Calculated properties

Within hybrid DFT (HSE06), the (101) facet of tetragonal AlTa in I41/amd, #141 (10.7 Å film) is found to have an electron work function of 4.30 eV.
BaAuFeF6 in C2 was studied in vdW-DF-cx, where its magnetic moment per atom equals 0.56 μB per atom.
Within DFT (r2SCAN), the (001) facet of tetragonal Ge2NbSc2Ta in P-4m2, #115 (7.4 Å film) is found to have a calculated energy band gap of 0.00 eV.
Within MS-PBEl, a neutral B vacancy (site 1 of 3) in NbW2MoB4 in Amm2 (24-atom cell, from the pure elements) (remark: doubtful: it includes the strain energy of another functional's geometry) is found to have a ΔEf of 1.45 eV.